compound, symmetry, system, theory, remark, result
rhombohedral barium bismuth oxide, -, "Hf at the Ba position, 1 out of 8", GAM, doubtful: it includes the strain energy of another functional's geometry, substitution energy -1.7 eV
Y8SiAs4S3, "R-3m, no. 166", "neutral missing As atom (site 2 of 2), 32-atom host supercell, chemical potentials taken from the elemental phases", r2SCAN, -, defect formation energy 4.3 eV